Calculated properties

With WC, we obtain for MgZnLa4N4 (Cmmm) a formation energy from the elements of -1.3 eV/atom. With r2SCAN, we obtain for CaAg$_{2}$InS$_{4}$ (I-42m) a formation energy from the elements of -0.9 eV/atom. Calculations on WPt (Pmma) with r2SCAN yield a formation energy from the elements of -0.2 eV/atom. Calculations on PdNi$_{2}$In (P4/mmm) with HSE06 (remark: doubtful: it relaxed to a cell whose proportions differ from the given one's by over 8%) yield a formation energy from the elements of -0.3 eV/atom.